Computed values

Rb2VPoSe2 in C2/m, no. 12
functional: r2SCAN+rVV10
electron DOS effective mass: 2.0 mₑ
effective density of states at the conduction band edge at 300 K: 7.3e+19 cm⁻³
splitting between the lowest CB and the next like-spin CB: 0.08 eV
hole effective mass mp*: 6.1 mₑ
hole density-of-states effective mass: 7.6 mₑ
NV (300 K): 5.3e+20 cm⁻³

P3N3Cl3F3 in Cmc21, no. 36
functional: r2SCAN+rVV10
electron DOS effective mass: 0.95 mₑ
effective density of states at the conduction band edge at 300 K: 2.3e+19 cm⁻³
energy separation to the next conduction band: 0.18 eV
hole effective mass mp*: 17 mₑ
hole density-of-states effective mass: 10 mₑ
NV (300 K): 8.2e+20 cm⁻³